RPBE gives W at the Σ9 (114)[1-10] symmetric tilt grain boundary in bcc Mo (one solute atom per 0.84 nm²) (remark: the same calculation in r2SCAN missed its lab check) a segregation energy from a substitutional site in bulk Mo (negative if bound) (most stable site) of 0.01 eV.